First-principles data

At the r2SCAN level, a neutral Cu-site vacancy (site 1 of 3) in Cu3TiO4 in P2/m (supercell of 32 atoms) (remark: doubtful: the moment doesn't fit the electron count, so bands are partly filled on this k-mesh) shows a total magnetization of the cell of 3.134 μB and a maximum site-projected spin moment of 0.600 μB.

According to r2SCAN, a neutral As-site vacancy (site 1 of 4) in GaInAs2 in R3 (supercell of 32 atoms) (remark: doubtful) has a total magnetization of the cell of 1 μB.

According to r2SCAN-L, Cd-site Li in Zn2CdMg2O5 in I-4m2 (1/5 substitution) (remark: doubtful: the moment doesn't fit the electron count, so bands are partly filled on this k-mesh) has a total magnetization of the cell of 0.553 μB and a maximum site-projected spin moment of 0.059 μB.

According to HSE06, Cr-site Si in Ir3Cr in Pm-3m (1/8 substitution) (remark: doubtful) has a total magnetization of the cell of 9.754 μB.